Computed values

Nb6MnRh (space group Pm-3), neutral Rh vacancy, 32-atom cell, from the pure elements by r²SCAN+rVV10 → formation energy 5.02 eV
intermetallic Zr4CoAg (space group P4/mmm), neutral interstitial Co, 24-atom host supercell, chemical potentials taken from the elemental phases by DFT (PBEsol) → formation energy 0.97 eV
intermetallic MnFeAl12 (space group Amm2), neutral Al vacancy (next to 9 Al, 1 Fe and 1 Mn), 28-atom host supercell, chemical potentials taken from the elemental phases by HSE06 hybrid DFT (remark: doubtful: it includes the strain energy of another functional's geometry) → formation energy 1.55 eV
ZrTi3CrC5 (zirconium titanium chromium carbide) (space group R3m), neutral Ti antisite on the Cr site, 40-atom host supercell, chemical potentials taken from the elemental phases by SevenNet-l3i5 (machine-learned potential) → formation energy -1.68 eV
intermetallic Sr3Ir4Sn4 (space group I-42m), neutral Ir antisite on the Sn site, 33-atom host supercell, chemical potentials taken from the elemental phases by HSE06 hybrid DFT (remark: doubtful: it includes the strain energy of another functional's geometry) → formation energy 1.57 eV
intermetallic HfFe6Ga6 (space group Immm), neutral Ga vacancy (site 3 of 3), 26-atom host supercell, chemical potentials taken from the elemental phases by AM05 (remark: doubtful: it includes the strain energy of another functional's geometry) → formation energy 3.28 eV
intermetallic SrAu2ZnSn (space group I-4m2), neutral Zn vacancy, 25-atom host supercell, chemical potentials taken from the elemental phases by r2SCAN meta-GGA → formation energy 0.58 eV
Ge5Si3 (space group Amm2), neutral Si-on-Ge antisite (site 3 of 4), 48-atom cell, Ge-rich by HSE06 hybrid DFT (remark: doubtful: it includes the strain energy of another functional's geometry) → formation energy -0.05 eV
Al3AsSb2 (space group P63mc), neutral interstitial Sb, 48-atom host supercell, chemical potentials taken from the elemental phases by DFT (PBEsol) (remark: doubtful) → formation energy 2.47 eV
HfGa2 (space group Cmmm), neutral Hf-on-Ga antisite (site 3 of 3), 36-atom cell, Hf-rich by r2SCAN meta-GGA → formation energy 0.42 eV
intermetallic Hf2IrAl3 (space group R-3m), neutral Al antisite on the Hf site, 24-atom host supercell, chemical potentials taken from the elemental phases by DFT-LDA → formation energy 1.18 eV
In3Al2N3As2 (space group Cm), neutral Li interstitial, 30-atom host supercell, chemical potentials taken from the elemental phases by GAM (remark: doubtful: it includes the strain energy of another functional's geometry) → formation energy 0.88 eV
ordered TiSnS0.5Se3.5 (space group P3m1), neutral Se vacancy (site 3 of 7), 36-atom host supercell, chemical potentials taken from the elemental phases by vdW-DF-C09 (remark: doubtful: it includes the strain energy of another functional's geometry) → formation energy 1.23 eV
Ca9Bi3N2 (calcium bismuth nitride) (space group P-3m1), neutral N vacancy, 28-atom host supercell, chemical potentials taken from the elemental phases by MACE-MPA-0 (machine-learned potential) → formation energy 3.49 eV
Cd4Hg3Te7 (cadmium mercury telluride) (space group Imm2), neutral interstitial Cd, 28-atom host supercell, chemical potentials taken from the elemental phases by vdW-DF3-opt1 (remark: doubtful: it includes the strain energy of another functional's geometry) → formation energy 0.69 eV
intermetallic Nb2PtNi (space group P4/mmm), neutral Pt vacancy, 32-atom host supercell, chemical potentials taken from the elemental phases by MACE-MPA-0 (machine-learned potential) → formation energy 3.11 eV
Sc3ZrO6 (scandium zirconium oxide) (space group P21/m), neutral O vacancy (site 2 of 6), 40-atom host supercell, chemical potentials taken from the elemental phases by r2SCAN meta-GGA → formation energy 7.18 eV
ordered Sc0.5In0.5N (space group P-4m2), neutral F interstitial, 32-atom host supercell, chemical potentials taken from the elemental phases by SevenNet-0 (machine-learned potential) → formation energy -1.68 eV
Cs2SbSnH (space group P-1), neutral Cu interstitial, 30-atom host supercell, chemical potentials taken from the elemental phases by DFT (PBEsol) → formation energy 1.51 eV
intermetallic Nb4Pt (space group Fmmm), neutral Pt antisite on the Nb site (next to 10 Nb and 4 Pt), Nb-rich limit, 35-atom supercell by rev-vdW-DF2 (remark: doubtful: it includes the strain energy of another functional's geometry) → formation energy 0.49 eV
TiMo3Se3Te5 (space group P1), neutral Ti antisite on the Mo site (next to 1 Se and 5 Te), 24-atom host supercell, chemical potentials taken from the elemental phases by r²SCAN+rVV10 → formation energy -0.57 eV
Ba2Ag4BiAs3 (barium silver bismuth arsenide) (space group P-4m2), neutral Kr interstitial, 30-atom host supercell, chemical potentials taken from the elemental phases by HSE06 hybrid DFT (remark: doubtful: it includes the strain energy of another functional's geometry) → formation energy 4.11 eV
PtPd2Te3Se3 (space group P3m1), neutral Pd vacancy (site 1 of 2), 36-atom host supercell, chemical potentials taken from the elemental phases by DFT (PBEsol) → formation energy 1.93 eV
intermetallic Ca2Au3Ga4Al (space group P-4m2), neutral Ga vacancy (site 1 of 3), 30-atom host supercell, chemical potentials taken from the elemental phases by r2SCAN meta-GGA → formation energy 1.05 eV
IrPd2Te6 (iridium palladium telluride) (space group P-31m), neutral Te vacancy, 27-atom host supercell, chemical potentials taken from the elemental phases by HSE06 hybrid DFT (remark: doubtful: it includes the strain energy of another functional's geometry) → formation energy 1.87 eV
intermetallic WCrMn4 (space group F-43m), neutral Mn antisite on the W site, 24-atom host supercell, chemical potentials taken from the elemental phases by TM (remark: doubtful: it includes the strain energy of another functional's geometry) → formation energy 0.47 eV
double perovskite Sr2CoNbO6 (space group Fm-3m), neutral Co antisite on the Nb site, 40-atom host supercell, chemical potentials taken from the elemental phases by r2SCAN meta-GGA (remark: doubtful) → formation energy 9.13 eV
ordered HgS0.25Se0.5Te0.25 (space group I-42m), neutral H interstitial, 32-atom host supercell, chemical potentials taken from the elemental phases by MACE-MPA-0 (machine-learned potential) → formation energy 0.26 eV
BaIn4Sb2 (barium indium antimonide) (space group C2/m), neutral In vacancy (6-fold site), 28-atom host supercell, chemical potentials taken from the elemental phases by DFT (PBEsol) → formation energy 0.59 eV
intermetallic PtBi2 (space group P-3m1), neutral interstitial Pt, Bi-rich limit, 27-atom supercell by DFT (PBEsol) → formation energy 0.26 eV
In2GaSe3 (indium gallium selenide) (space group C2/m), neutral Ga vacancy, 36-atom host supercell, chemical potentials taken from the elemental phases by r²SCAN+D3(BJ) → formation energy 3.42 eV
NbW3Se6Te2 (space group Pm), neutral Li interstitial, 24-atom host supercell, chemical potentials taken from the elemental phases by r²SCAN+rVV10 (remark: doubtful: the cells may differ in a second way, such as a distortion that only some of them made, so their differences needn't come from the stated change) → formation energy -1.22 eV